Calculated properties

In2Ga2SeTe3 (Fmm2), (001) in-plane biaxial strain of +1.2% by PET-OMAD-S (machine-learned potential) => volume 28.0 Å³ per atom